## reaction Mo(N(CH3)2)4* → Mo(CH3NCH2)(N(CH3)2)3* + H* on Si-terminated tetragonal MoSi2(112) precovered with 19.4 Mo per nm², simulation cell of 1.65 nm² in the surface plane
r2SCAN+rVV10//rev-vdW-DF2 results
remark: the same calculation in rev-vdW-DF2 missed its lab check on clean surfaces' barriers; the clean surface was searched harder than the layer; the clean surface's value is doubtful
energy of the transition state less that on the clean surface, both relative to the gas: -3.20 eV

## amorphous In-Ga-Zn oxide (In:Ga:Zn = 10:1:1), In atom (bonded to 5 O; 2.87 Å from the defect) at an O vacancy holding two H (charge +2; as one H on metal and a hydroxyl; the missing O was bonded to 2 In and 1 Ga; nearest metals Ga at 1.8 Å, In at 2.0 Å, In at 2.3 Å, In at 3.2 Å and In at 3.5 Å)
r²SCAN results
remark: such values missed their lab check, which had only other elements; a learned potential made the glass
quadrupole coupling C_Q of ¹¹⁵In: -255 MHz
field-gradient asymmetry η: 0.36

## Re at the coincidence heterointerface of Cu(111) on Si-terminated 3C-SiC(111), solute coverage 1 atom per 0.72 nm², 13:9 coincidence cell, 13.9° rotation, SiC strained -1.4% and -1.4%
r²SCAN results
remark: not checked against measurements; an idealized interface, with no sites tried inside the SiC; the conductor would break within itself first; includes a transfer of charge that parted faces wouldn't have
free-surface segregation energy from a substitutional site in bulk Cu (negative if bound) (solute on the SiC fracture surface): -0.06 eV

## Al-doped ZnTe (F-43m, 5.6×10²⁰ cm⁻³, 3.12% of Zn sites substituted), periodic dopant array, charge state q = 0, cell fixed to the undoped r2SCAN+rVV10 lattice, no SOC
HSE06 on r2SCAN geometries results
remark: not checked against measurements; the sampled k-points may miss some valleys
Fermi level above the conduction band edge: 0.625 eV

## surface reaction Ir(CH2CHCH2)(CO)3_ads → Ir(CH2CCH2)(CO)3_ads + H_ads on Ir(211) with 2.2 × 10¹⁴ cm⁻² of preadsorbed CH2CHCH2, simulation cell of 1.82 nm² in the surface plane
harmonic transition-state theory on RPBE//rev-vdW-DF2 results
remark: may be too fast, as any rise to the separated fragments isn't counted
log10 of the reaction probability per collision from the gas (300 °C, if the layer doesn't block it): -8.0

## ZrO2 + 6.25 at.% Ge + 6.25 at.% Ti (cation basis), orthorhombic Pbca, antipolar, fully relaxed Zr28Ge2Ti2O64 supercell, one special quasi-random structure
HSE06 on r2SCAN+rVV10 geometries results
remark: not checked against measurements; the polar phase is strongly distorted
highest filled level relative to the polar Pca21 phase's (aligned at the anions): 0.19 eV
lowest empty level relative to the polar Pca21 phase's (aligned at the anions): -0.17 eV

## Ta at the Σ5 (310)[001] symmetric tilt grain boundary in bcc W, substituting for W, 3.15 solute atoms per nm²
r2SCAN + Landauer transport results
remark: this method missed its lab check on pure metals' clean boundaries; may not be converged
specific resistance added to the clean boundary's: 0.1 fΩ m²
specific resistance: 1.23 fΩ m²
mean electron reflection probability: 51.8 %
Landauer conductance per area: 0.4197 ×10¹⁵ S/m²

## sapphire (Al2O3), nearest-neighbor C_O–C_O pair, charge +1, spin 1/2, about C1 symmetry, nucleus: C with 1 C at 1.32 Å and 3 Al at 2.02 to 2.09 Å, part of the defect and with the most spin
DD-PBE0 on HSE06 geometries results
isotropic ¹³C hyperfine coupling a: 17.6 MHz
axial ¹³C hyperfine coupling b (A∥ = a + 2b): 36.8 MHz
net spin on the atom (in its Voronoi cell): 0.342 electrons

## indium zinc oxide (amorphous, 5 In per 1 Zn), In atom (bonded to 7 O; to 6 O without the defect; 3.19 Å from the defect) at an O vacancy with one H 3.7 Å away (charge -1; as H on metal; the missing O was bonded to 3 In; the metals nearest to the vacant site are In at 1.9 Å, In at 2.0 Å, In at 2.4 Å, In at 2.7 Å and Zn at 4.0 Å)
r²SCAN results
remark: not checked against measurements; a learned potential made the glass; the structure isn't a minimum in HSE06; it may ionize in a larger cell; metals trap two of the electrons, and in HSE06 such forms are almost never as stable as charge +1; without the cell's charged background, about 0.2 eV higher per unit of positive charge; with the core hole its sign may differ
initial-state In 1s binding-energy shift (relative to its element's mean in the defect-free film): 0.23 eV
initial-state In 1s binding-energy shift (relative to the same atom without the defect): -0.15 eV

## cerium-doped HfO2 in the polar Pca2_1 phase, Ce on 12.5% of cation sites, (001) film with εxx = εyy = +2% in the film plane, one Hf28Ce4O64 SQS supercell, all polar units switched together via the tetragonal phase
r2SCAN+rVV10 results
remark: not checked against measurements; the tetragonal structure is distorted
switching barrier: 47.3 meV per formula unit
energy of the reversed state relative to the start, with the dopants left in place: 2.8 meV per formula unit
spontaneous polarization (half the charge switched along c): 42.0 μC/cm²

## amorphous In-Ga-Zn oxide (In:Ga:Zn = 2:1:3), O atom (bonded to 3 In and 1 Ga; to 2 In and 1 Ga without the defect; 2.34 Å from the defect) at an O vacancy with two H 3.6 and 3.9 Å away (charge +2; as one H on metal and a hydroxyl; the missing O was bonded to 1 In and 3 Zn; the metals nearest to the vacant site are Zn at 1.7 Å, Zn at 2.2 Å, Zn at 2.2 Å, In at 2.5 Å and Zn at 3.0 Å)
LAK on r2SCAN geometries results
remark: such values missed their lab check; a learned potential made the glass
quadrupole coupling C_Q of ¹⁷O: 2.59 MHz

## B/P co-doped amorphous silica (3 B and 2 P per 14 Si, Si28B6P4O75 supercell), reaction Si-O + CH3OH → Si-OCH3 + H-O of one molecule with one Si-O bond, attack on the Si of one SiO4 unit, at a 1.64 Å bond selected for a low-lying product, leaving O attached to 1 P and 1 Si at an angle of 137°
r2SCAN+rVV10 results
remark: this method missed its lab check on reaction energies; the glass is a bond-switching model
reaction energy (from the free gas and the empty glass, negative if favourable): -0.74 eV

## β-Si3N4 (P63/m), Cd on Si's site, charge -2, no free-carrier scattering, 1e20 defects/cm³, averaged over directions
r2SCAN + T-matrix and Boltzmann transport results
remark: this method missed its lab check on dopants that give free carriers; the defect's scattering is probably a little low; this method makes the pure crystal's conductivity far too high
lattice thermal conductivity at 200 K: 67.5 W/(m K)
lattice thermal conductivity at 400 K: 45.5 W/(m K)
lattice thermal conductivity at 600 K: 35.4 W/(m K)

## clean RuO2(110) surface with an adsorbed Bi_4 cluster, lowest-energy 3D or upright configuration
GGA-PBEsol results
remark: the slab's magnetism may be an artefact
shortest Bi-Bi distance within the cluster: 2.97 Å
shortest distance to a surface O atom: 2.17 Å
net Bader charge on the cluster: 1.75 e
net Hirshfeld spin moment on the cluster: 0.0 μB
adhesion energy against the free cluster frozen in this shape (positive if bound): 4.41 eV

## gaseous Se(NH2)(OtBu)⁻, doublet, anion of: amido(tert-butoxo)selenium
ωB97X-D3(BJ) results
Se-N distance: 1.865 Å
Se-O distance: 2.478 Å
N-Se-O angle: 77 degrees

## monoclinic HfO2, nearest-neighbor Sr_Hf–v_O pair, 0 charge state, on the oxygen site with 3 hafnium neighbors between 2.04 and 2.14 Å
r²SCAN results
Bader charge of O (mean over 2 atoms 3.0 Å from the defect's centre, the higher in value of 2 sorts there): -1.32 e
Bader charge of Hf (one atom 3.0 Å from the defect's centre): 2.59 e
Bader charge of O (one atom 3.2 Å from the defect's centre): -1.37 e
Bader charge of O (mean over 2 atoms 3.3 Å from the defect's centre): -1.35 e
Bader charge of Hf (one atom 3.8 Å from the defect's centre): 2.65 e
Bader charge of O (one atom 4.0 Å from the defect's centre): -1.36 e

## wurtzite AlN (P6_3mc), N_i, total magnetic moment 1 μB for q = +2 and 2 μB for q = +1
r²SCAN results
remark: one charge would lose its carrier to a band
mass-weighted displacement ΔQ between the charge states (+2/+1): 1.69 amu^½ Å
largest displacement of an atom between the charge states (+2/+1): 0.24 Å

## adlayer of vtms on Al/Cu-terminated η2-CuAl(001) (axes b < c < a), 1.23 nm² cell, vtms: vinyltrimethylsilane, SiC5H12
r2SCAN+rVV10//rev-vdW-DF2 results
remark: not checked against measurements
mean adsorption energy per adsorbate (negative if bound) (0.8 per nm²): -1.67 eV
mean adsorption energy per adsorbate (negative if bound) (1.6 per nm²): -1.67 eV
mean adsorption energy per adsorbate (negative if bound) (2.4 per nm²): -1.56 eV
mean adsorption energy per adsorbate (negative if bound) (3.2 per nm²): -1.19 eV

## additional O atom in a-Ru80P20, single cell, highest saddle of the easiest percolating path, local environment Ru(1.95), Ru(2.00), Ru(2.03), Ru(2.06) Å, no ZPE
RPBE on rescaled r2SCAN geometries results
remark: not checked against measurements; a most stable site has a host atom moved to another place, and a lower one may have been missed; for H in metallic glasses such barriers are mostly above the measured ones; a learned potential made the glass
activation energy of diffusion: 1.41 eV

## ScF3(100), fivefold site, ligand transfer F* + Si(CH3)3(NMe2) → NMe2* + SiF(CH3)3, which hands NMe2 to a top Sc atom (originally bonded to 5 F), lateral cell area of 1.62 nm²
r2SCAN+rVV10 results
remark: not checked against measurements
adsorption energy before reaction (negative if bound): -1.77 eV
reaction energy (from the separated reactants to the adsorbed products, before desorption): -0.52 eV
reaction energy (from the separated reactants to the separated products, in the surface's lowest form found): -0.01 eV

## gas-phase silylation Cu(iPr-amd) + SiH2Cl2 → Cu(SiHCl2) + HiPr-amd, HiPr-amd: N,N'-diisopropylacetamidine, iPr-amd: N,N'-diisopropylacetamidinate
transition-state theory with Eckart tunneling on ωB97M-V//ωB97X-D3(BJ) results
remark: not checked against measurements; overstated, as the saddle lies below the reactants; the pair may be trapped as a complex
log10 of the reaction probability per collision (100 °C, high-pressure limit): -3.3
log10 of the reaction probability per collision (200 °C, high-pressure limit): -3.9
log10 of the reaction probability per collision (300 °C, high-pressure limit): -4.3
log10 of the reaction probability per collision (400 °C, high-pressure limit): -4.5

## the transition state in the aqueous oxidation of the Si-H bond of Si(SiH3)3-H (a cluster model of silicon) by H2O2 with HF, 3 further explicit waters, etchant at 1 mol/L, its parts already together, one-step oxidation; at this point: Si-O forms, H-O forms, Si-H breaks, O-O breaks and 4 H transfers
ωB97M-V/SMD//B3LYP-D4 results
Si-H Wiberg bond order (bond to the leaving group): 0.71
intrinsic atomic orbital charge on the central Si: 0.30 e
intrinsic atomic orbital charge on the leaving H: -0.10 e
Si-O Wiberg bond order (forming bond): 0.37

## α-cristobalite SiO2(101) slab bearing 4.9 single silanols (≡Si-OH) per square nanometer of surface, band of the O-H stretch of OH bonded to Hf (the highest in wavenumber of 3 such; one mode per cell) at the reacting site before the step Hf-O-H* + Hf(NMe2)4 → Hf-O-Hf(NMe2)3* + HNMe2 (earlier: HfCl4 binds at O-H and loses Cl as HCl, then H2O replaces the grafted group's Cl with OH, releasing HCl (three times)), lateral cell size 1.6 nm²
r2SCAN+rVV10 results
remark: such values missed their lab check in r2SCAN+rVV10
harmonic wavenumber: 3928 cm-1
anharmonic wavenumber (Morse estimate): 3743 cm-1
harmonic wavenumber with D in place of H: 2864 cm-1

## zinc-blende GaP (F-43m), Ta_Ga, total magnetic moment 2 μB for q = 0 and 1 μB for q = -1
HISS results
remark: the spin is unsure; one charge would lose its carrier to a band; such values missed their lab check
relaxation energy (charge 0, from the geometry of charge -1): 0.08 eV
Huang Rhys factor (charge 0, from the geometry of charge -1): 3.0
effective phonon energy (charge 0, along the 0/-1 configuration coordinate): 24 meV
relaxation energy (charge -1, from the geometry of charge 0): 0.08 eV
Huang Rhys factor (charge -1, from the geometry of charge 0): 2.9
effective phonon energy (charge -1, along the 0/-1 configuration coordinate): 24 meV

## ZrSiO4 (I41/amd), W on Si's site, in the growth that favours it most, with chemical potentials relative to the elements of -0.04 eV for W and -3.04 eV for Si
r2SCAN with HSE06 band edges results
remark: not checked against measurements
formation energy with Fermi level at valence band top (charge +2): -4.74 eV
formation energy with Fermi level at valence band top (charge +1): -1.31 eV
formation energy with Fermi level at valence band top (charge 0): 3.06 eV
formation energy with Fermi level at valence band top (charge -1): 8.53 eV
formation energy with Fermi level at valence band top (charge -2): 14.59 eV
formation energy with Fermi level at valence band top (charge -3): 20.05 eV

## V_O–2H complex near the interface of the HfO2/SiO2 stack with Si0.75Ge0.25(001) strained to Si, in amorphous SiO2, 1.3 Å from interface 1, where SiO2 meets the top (001) surface of Si0.75Ge0.25
HSE results
remark: one site in one model; the passivant doesn't stay bonded at the defect; its depth differs with its charge
net spin moment (charge state +1): 1 μB
largest Hirshfeld spin of one atom, on Si (charge state +1): 0.32 μB

## gas-phase ion-pair formation e⁻ + BMe2(CH2SiMe3) → BMe2⁺ + CH2SiMe3⁻ + e⁻
PBE0-D3(BJ)//ωB97X-D3(BJ) results
remark: not checked against measurements
thermochemical threshold energy at 0 K: 9.73 eV

## rutile (TiO2), Os_Ti, total magnetic moment 0 μB for q = +4 and 1 μB for q = +3
DD-r2SCAN + one-dimensional multiphonon theory with HSE06 coupling results
remark: an unsure charge correction; depends on the cell's size; from an extrapolated curve; other routes probably dominate; such values missed their lab check badly, and real capture can be far faster
direct multiphonon capture cross-section at 300 K (electron capture at charge +4): 1e-24 cm²

## Ag (Fm-3m), substitutional Au (Ag site) at the 1/2⟨110⟩ dislocation of edge character, b = 1/2⟨110⟩, line direction ⟨112⟩, slip plane (111), defect spacing of 9.9 Å along the line
r2SCAN on PBEsol geometries results
remark: this method missed its lab check; only the best place tried, as it's hardly bound or is repelled
binding energy to the dislocation (positive if they attract): 0.02 eV

## aqueous etch step in which acetic acid breaks the Ta-O bond of the Ta2O5 model cluster TaO(OH)2-OTaO(OH)2, 1 M etchant, 3 more waters treated explicitly, bond from the metal to the incoming group forms first
PBE0-D3(BJ)/SMD//B3LYP-D4 results
remark: this method missed its lab check; includes the metal's uptake of water; the metal may hold too few waters; forms with a further bridge, which can be much lower, were left out
Gibbs energy of the reactant complex relative to the separated reactants (25 °C): -57.7 kJ/mol
Gibbs energy of the third intermediate relative to the separated reactants (with the bond whole and a new group other than water on the metal, 25 °C): -35.7 kJ/mol

## ferroelectric Pca21-phase Hf0.5Zr0.5O2 with uncompensated V_O (3.12% of O sites), (111) film with εxx = εyy = 0% in the film plane, one Hf16Zr16O62 SQS supercell, all polar units switched together via the tetragonal phase
r2SCAN+rVV10 results
remark: this method missed its lab check; real films switch at far lower fields
intrinsic coercive field from the path's steepest slope (forward): 15.0 MV/cm
intrinsic coercive field from the path's steepest slope (backward): 15.0 MV/cm

## H-terminated Si(100)-(2×1) (one H per dimer atom), recoil ejection of H from the surface, PKA: outermost H, H-Si bonds to the surface: 1, polar angle 50° from the outward normal, random unblocked azimuth, 1.18 nm² cell, 0 K
r2SCAN molecular dynamics results
remark: this method missed its lab check on differences between elements' cohesive energies; a weaker kick sends it skimming sideways, and might free it in the end
threshold recoil energy: 4.59 eV
ratio of the threshold recoil energy to the frozen-atom removal energy: 1.31